1. gallium(III) nitride, Sc–C complex (ScGa–CGa): hybrid DFT (HSE06) transition level above valence band (+2/+1) 0.42 eV, transition level below conduction band (+2/+1) 2.78 eV, transition level above valence band (+1/0) 3.13 eV, transition level below conduction band (+1/0) 0.07 eV
2. SmMg₂H₇ (1 0 1) surface (space group P4₁2₁2, No. 92), outermost layer 3 H, subsurface H, from the bulk band edges: DFT (r2SCAN) (remark: 4f levels left out) electron affinity 2.79 eV
3. K₂GeAs₂ (space group Ibam, No. 72), K self-interstitial (Kᵢ), defect formation energy minimized over growth conditions: r²SCAN+rVV10 with HSE06 band edges formation energy with Fermi level in mid gap 1.04 eV
4. BaSnO₂ (0 1 0) surface (space group P2₁/c, No. 14), outermost layer BaSnO, subsurface O, from the bulk band edges: DFT (r2SCAN) ionization energy 3.57 eV
5. NbFe6Ge6 (space group P6/mmm), (0001) surface, ending in half a plane of Ge over Ge: DFT (r2SCAN) tensile surface stress averaged over directions 2.6 N/m
6. MgPt₅P (1 0 1) surface (space group P4/mmm, No. 123), outermost layer Pt, subsurface Pt and MgP: DFT (r2SCAN) work function 4.89 eV
7. CuFeO(PO₄) (space group Pnma, No. 62), (0 0 1) surface plane, outermost layer 2 O, subsurface Fe: r²SCAN+U empty surface states below conduction bottom 0.46 eV, tensile surface stress averaged over directions 2.5 N/m
8. YPt₂Si₂ (1 0 0) surface (space group P4/nmm, No. 129), outermost layer YPt₂Si₂, subsurface YPt₂Si₂: DFT (r2SCAN) work function 4.32 eV
9. K2AgBi (space group Cmcm), (110) surface, ending in K over Bi, from the bulk band edges: r²SCAN+rVV10 ionization energy 2.67 eV
10. TiGeTe₆ (space group C2/m, No. 12), As dopant on a Te site (AsTe), lattice site 4i, frac. coords [0.35, 0, 0.98]: hybrid DFT (HSE06) transition level above valence band (0/-1) 0.00 eV, transition level below conduction band (0/-1) 0.56 eV
11. Ag₂CdSiS₄ (space group Pmn2₁, No. 31), neutral Si monovacancy (VSi), silicon-rich environment: DFT (r2SCAN) formation energy 5.24 eV
12. IGZO (space group R3m, No. 160), Ge dopant on an In site (GeIn): DD-RSH-CAM transition level above valence band (+1/0) 4.44 eV, transition level below conduction band (+1/0) 0.03 eV
13. sinoite (disilicon dinitride oxide), H–vacancy complex (Hᵢ–V_O): hybrid DFT (HSE06) net spin moment (charge -1) 0 μB, net spin moment (charge -2) 1 μB
14. dolomite calcium magnesium dicarbonate, interstitial H atom (Hᵢ), defect formation energy minimized over growth conditions: r²SCAN with HSE06 band edges (remark: further charges may be stable) formation energy with Fermi level at valence band top (charge +1) -1.54 eV, formation energy with Fermi level at valence band top (charge -1) 5.60 eV
15. gamma-tantalum oxide nitride, N-on-O antisite defect (NO), most favourable growth environment for this defect, position 4i, (x, y, z) = (0.36, 0, 0.79): r²SCAN with HSE06 band edges formation energy with Fermi level in mid gap 1.24 eV
16. Ag₂CdSiSeS₃ (1 1 0) surface (space group Cm, No. 8), outermost layer a half-occupied layer of Se, subsurface Ag and, on the other side, outermost layer a half-occupied layer of Se, subsurface Cd: DFT (r2SCAN) mean surface energy 0.44 J/m², filled surface states above valence top 0.50 eV, mean tensile surface stress averaged over directions 0.2 N/m
17. monoclinic hafnium dioxide, Sn–Ca complex (SnHf–CaHf): hybrid DFT (HSE06) (remark: some electrons of Ca_Hf–Sn_Hf(-4) may be the host's own) transition level above valence band (-2/-4) 4.92 eV, transition level below conduction band (-2/-4) 0.77 eV
18. SrZrN₂ (101̄7) surface (space group R3̄m, No. 166), outermost layer a half-occupied layer of Sr, subsurface N, from the bulk band edges: DFT (r2SCAN) ionization energy 2.40 eV
19. Ag₅BiO₄ (0 0 1) surface (space group P2₁/c, No. 14), outermost layer Ag, subsurface O: DFT (r2SCAN) outer atoms move out from slab middle (Ag) -0.63 Å
20. Sr₅Ge₂N₆ (space group C2/c, No. 15), N monovacancy (VN), at (0.22, 0.07, 0.44), Wyckoff 8f: r²SCAN with HSE06 band edges transition level above valence band (+3/+2) 0.53 eV, transition level below conduction band (+3/+2) 1.98 eV, transition level above valence band (+2/+1) 0.77 eV, transition level below conduction band (+2/+1) 1.74 eV, transition level above valence band (+1/0) 1.98 eV, transition level below conduction band (+1/0) 0.53 eV
21. iridium ditelluride (2 0 1̄) surface (space group C2/m, No. 12), outermost layer Te, subsurface Te and Ir: DFT (r2SCAN) outer atoms move out from slab middle (Te) -0.19 Å
22. Cu₂CdSnTe₂S₂ (1 1 1) surface (space group Fmm2, No. 42), outermost layer a half-occupied layer of Cd, subsurface S and, on the other side, outermost layer a half-occupied layer of Cd, subsurface Te: r²SCAN+rVV10 mean surface energy 0.50 J/m², mean tensile surface stress averaged over directions 0.6 N/m
23. zinc telluride, vacancy–P complex (VZn–PTe): hybrid DFT (HSE06) (remark: P_Te–v_Zn can rearrange into a lower defect; shallow levels aren't counted) lowest stable charge -3 e
24. Cu2CdGeTe3.6Se0.4 (space group I-42m), random alloy: hybrid DFT (HSE06) theoretical band gap with spin-orbit coupling 0.53 eV, theoretical gap bowing 0.38 eV, bowing with spin-orbit coupling 0.67 eV